First-principles data

[r2SCAN + Landauer transport] Cu at the Σ11 (113)[1-10] symmetric tilt grain boundary in fcc Rh, substituting for Rh, 2.78 solute atoms per nm² (remark: this method missed its lab check on pure metals' clean boundaries; may not be converged): solute contribution to the specific grain boundary resistance = 0.088 fΩ m², RA = 0.282 fΩ m², R̄ = 40.0 %, areal Landauer conductance = 1.418 ×10¹⁵ S/m²
[PBEsol + Landauer transport] interstitial H at the Σ5 (310)[001] symmetric tilt grain boundary in L12 Al3Sc, 1.89 solute atoms per nm² (remark: the same calculation in r2SCAN missed its lab check on pure metals' clean boundaries; may not be converged): solute contribution to the specific grain boundary resistance = 0.11 fΩ m², RA = 1.87 fΩ m², R̄ = 52.1 %, areal Landauer conductance = 0.2785 ×10¹⁵ S/m²
[PBEsol + Landauer transport] O in fcc Cu (at the Σ3 (111)[1-10] coherent twin STGB), interstitial solute, N/A = 6.02 nm⁻² (remark: the same calculation in r2SCAN missed its lab check on pure metals' clean boundaries): solute contribution to the specific grain boundary resistance = 1.32 fΩ m², RA = 1.35 fΩ m², R̄ = 60.0 %, areal Landauer conductance = 0.4460 ×10¹⁵ S/m²
[r2SCAN + Landauer transport] hcp Ru asymmetric 64° GB (8 -9 1 12)/(3 2 -5 -18) with interstitial O, number 2 of 159 candidate sites, most stable first, ranked by a machine-learned force field, solute areal density 0.8 nm⁻² (remark: this method missed its lab check on pure metals' clean boundaries): solute contribution to the specific grain boundary resistance = 0.028 fΩ m², RA = 0.720 fΩ m², mean electron reflectivity seen from the (8 -9 1 12) grain = 54.5 %, mean electron reflectivity seen from the (3 2 -5 -18) grain = 56.3 %, areal Landauer conductance = 0.7698 ×10¹⁵ S/m²
[r2SCAN + Landauer transport] Al at the Σ11 (332)[1-10] symmetric tilt grain boundary in bcc Mo, substituting for Mo, 1.07 solute atoms per nm² (remark: this method missed its lab check on pure metals' clean boundaries; may not be converged): solute contribution to the specific grain boundary resistance = -0.038 fΩ m², RA = 0.876 fΩ m², R̄ = 51.3 %, areal Landauer conductance = 0.5860 ×10¹⁵ S/m²
[r2SCAN + Landauer transport] Ni substituting for Si at the asymmetric 104° grain boundary (2 -3 5)/(-1 0 -1) in MnP-type NiSi, antisite coverage 6.33 atoms/nm², most stable arrangement identified (remark: this method missed its lab check on pure metals' clean boundaries; includes any change in the boundary's own structure; may depend on the cell's size; may not be converged): solute contribution to the specific grain boundary resistance = 0.78 fΩ m²
[LAK + Landauer transport] interstitial H at the (112)[1-10] symmetric tilt grain boundary in θ-CuAl2, 1.21 solute atoms per nm² (remark: the same calculation in r2SCAN missed its lab check on pure metals' clean boundaries; may include another fault beside the boundary; a lower structure may exist; may not be converged): solute contribution to the specific grain boundary resistance = 0.059 fΩ m², RA = 0.671 fΩ m², R̄ = 39.6 %, areal Landauer conductance = 0.5890 ×10¹⁵ S/m²
[PBEsol + Landauer transport] Σ9(221)[1-10] STGB in CsCl-type RuAl with Si substituted for Ru, with 1.25 solute atoms per square nanometre (remark: the same calculation in r2SCAN missed its lab check on pure metals' clean boundaries; may not be converged): solute contribution to the specific grain boundary resistance = 0.251 fΩ m², RA = 1.07 fΩ m², R̄ = 59.6 %, areal Landauer conductance = 0.5567 ×10¹⁵ S/m²
[r2SCAN + Landauer transport] interstitial C at the asymmetric 52.2° grain boundary (3 -4 0)/(2 -11 10) (Σ75) in fcc Ir, site ranked 19 of 160 from the most stable by a learned potential, 0.9 solute atoms per nm² (remark: this method missed its lab check on pure metals' clean boundaries): solute contribution to the specific grain boundary resistance = 0.025 fΩ m², RA = 0.612 fΩ m², mean electron reflectivity seen from the (3 -4 0) grain = 55.7 %, mean electron reflectivity seen from the (2 -11 10) grain = 55.0 %, areal Landauer conductance = 0.9041 ×10¹⁵ S/m²
[r2SCAN + Landauer transport] Ag_Ni substitution at the Σ3 (112)[1-10] STGB in CsCl-type NiAl, with 4.98 solute atoms per square nanometre (remark: this method missed its lab check on pure metals' clean boundaries; the solute changed the boundary's structure; may not be converged): solute contribution to the specific grain boundary resistance = 0.044 fΩ m², RA = 0.335 fΩ m², R̄ = 26.0 %, areal Landauer conductance = 0.7755 ×10¹⁵ S/m²
[LAK + Landauer transport] Mo substituted for Ti at the (011) twin boundary in TiSi2 (C54 structure), solute density 3.53 per nm², axis labels chosen so that a < b < c (remark: the same calculation in r2SCAN missed its lab check on pure metals' clean boundaries; the solute hardly binds there; the solute's site lies off the boundary plane; may not be converged): solute contribution to the specific grain boundary resistance = 0.643 fΩ m², RA = 1.46 fΩ m², R̄ = 47.3 %, areal Landauer conductance = 0.3244 ×10¹⁵ S/m²